At the r2SCAN-D4//ωB97X-D3(BJ) level, gaseous RuI2(CO)3 (name: tricarbonyldiiodoruthenium) (remark: not checked against measurements; includes a large, rough spin-orbit shift) shows a vertical IP of 8.20 eV.
According to ωB97X-D3(BJ), gaseous Cu(CO)2 (name: dicarbonylcopper) has a q$_{Hirshfeld}$(Cu) of 0.34 e, a net Hirshfeld charge of each carbonyl (CO) ligand of -0.17 e, a Hirshfeld spin population on the Cu atom of 0.21 and a Hirshfeld spin per CO of 0.39.
According to LDA, rutile TiO$_{2}$ ((111) film strained to 25% of the lattice mismatch with IrO$_{2}$, space group C2/m, ideal rutile axes with a ≤ b) (remark: not checked against measurements) has a lattice parameter a of 4.540 Å, a b of 4.540 Å, a c-axis lattice constant of 2.929 Å, a cell volume per formula unit of 30.17 Å³ and a maximum angular distortion of the unit cell from 90° of 0.4 deg.
At the HSE06 level, Hf-site W in m-HfO$_{2}$ (charge -2, spin 1, about C1 symmetry, nucleus: O with 3 Hf at 2.06 to 2.13 Å, 2.8 Å from the atom with the most spin) (remark: this charge is never the stable one) shows a N$_{p}$↑ − N$_{p}$↓ in the atom's PAW sphere of 0.011 electrons.
According to r2SCAN+rVV10, the etch step (*Si)3SiCl + HF(g) → (*Si)3SiF + HCl(g) (HF replacing Cl) on (111) surface of silicon with every outermost atom terminated by a single chlorine atom (A$_{cell}$ = 1.15 nm²) (remark: this method missed its lab check on barriers; a higher saddle may lie on the way) has a forward barrier from the adsorbed state of 1.43 eV, a relative TS energy (separated reactants = 0) of 1.26 eV and a reverse barrier from the adsorbed products of 1.63 eV.
According to r2SCAN+rVV10, a surface Ge atom (bonded to 3 Ge, and to Hf of the adsorbate; 0.2 Å above the adsorbate-free surface's top heavy atom) beside the adsorbed product of the step Ge-H* + Hf(NEtMe)4 → Ge-Hf(NEtMe)3* + HNEtMe on H–Ge(100)(2×1) with one Ge–H bond per dimer atom (adsorption density 0.78 nm⁻²) (remark: the product may have lower forms) has a shortest Ge–Ge bond length of 2.47 Å, an upper end of the Ge–Ge bond-length range of 2.52 Å and a Ge–Hf bond length to the adsorbate of 2.79 Å.
At the B2GP-PLYP-D3(BJ)//ωB97X-D3(BJ) level, the gas-phase dissociation ZnEt(NMe2) → ZnEt + NMe2 (remark: not checked against measurements) shows a ΔE$_{diss}$(0 K) of 2.92 eV.
At the r2SCAN+rVV10 level, the reaction N-H* + HfCl4 → N-HfCl3* + HCl (first ligand exchange) on alpha-cristobalite SiO$_{2}$ (101) with NH$_{2}$ sites at an areal density of 4.9 per nm² (in-plane supercell area 1.63 nm²) (remark: the surface is metastable, as it has a lower form) shows a ΔE$_{ZPE}$ of the intrinsic activation barrier (adsorbed state → TS) of -0.16 eV, a difference in zero-point energy between the transition state and the separated reactants of -0.09 eV, a zero-point vibrational energy (ZPVE) correction to the adsorption energy of the reactant before it reacts of 0.06 eV and a zero-point vibrational energy (ZPVE) correction to the reaction energy between separated reactants and separated products of -0.11 eV.
At the r2SCAN on HSE06 geometries level, a pair made of N-site C and Si-site C in β-Si$_{3}$N$_{4}$ (charge +2, spin 1/2, on the N site with 3 Si at a mean 1.73 Å, about Cs symmetry, nucleus: N with 1 C at 1.36 Å and 2 Si at 1.80 to 1.86 Å, 2.4 Å from the atom with the most spin, mean of 2 alike) shows a quadrupolar coupling constant C$_{Q}$ for nitrogen-14 of 2.50 MHz and an integrated spin magnetization in the atom's Voronoi volume of 0.024 electrons.
At the scalar-relativistic ωB97M-V level, an isolated pair of neutral Xe and La atoms (lowest electronic state found, relative to the separate atoms) (remark: not checked against measurements) shows a pair interaction energy at an interatomic distance of 0.8 Å of 807.4 eV, a pair interaction energy at an interatomic distance of 0.9 Å of 522.5 eV, a pair interaction energy at an interatomic distance of 1 Å of 347.8 eV, a pair interaction energy at an interatomic distance of 1.1 Å of 241.1 eV, a pair interaction energy at an interatomic distance of 1.2 Å of 172.0 eV and a pair interaction energy at an interatomic distance of 1.3 Å of 124.5 eV.
At the transition-state theory with Eckart tunneling on ωB97M-V//ωB97X-D3(BJ) level, the gas-phase reaction Hf(CH3O)(MeCp)2(CH3) + cyclo[CH2SiH2CH2SiH2] → Hf(CH2SiH2CH2SiH2CH3)(CH3O)(MeCp)2 (second reactant: a molecular model of a carbosilane ring of two Si; surface modeled: a low-k organosilicate) (remark: not checked against measurements; another of the model's groups binds in the highest saddle, which may lie too low) shows a log10 of the bimolecular rate constant in cm³/(molecule·s) at 100 °C (high-pressure limit) of -42.1, a log10 of the bimolecular rate constant in cm³/(molecule·s) at 200 °C (high-pressure limit) of -36.8, a log10 of the bimolecular rate constant in cm³/(molecule·s) at 300 °C (high-pressure limit) of -33.4 and a log10 of the bimolecular rate constant in cm³/(molecule·s) at 400 °C (high-pressure limit) of -30.9.
At the HSE06 on r2SCAN geometries level, non-crystalline In–Ga–Zn oxide with [In]:[Ga]:[Zn] = 1:3:6 (pristine) (remark: such values missed their lab check; a learned potential made the glass) shows a site- and sample-averaged magnitude of the quadrupolar coupling C_Q for ¹⁷O (4 quenched samples) of 3.68 MHz, a mean absolute C_Q(¹⁷O), min. of 4 quenched samples of 3.38 MHz, a site-averaged absolute NQCC (C_Q) of O-17, maximum among 4 quenched structures of 3.93 MHz, a scatter (1σ) of the mean size of the quadrupole coupling C_Q of ¹⁷O (over 4 quenched samples) of 0.24 MHz, a mean size of the quadrupole coupling C_Q of ⁶⁷Zn (mean over 4 quenched samples) of 23.4 MHz and a mean size of the quadrupole coupling C_Q of ⁶⁷Zn (lowest of 4 quenched samples) of 22.2 MHz.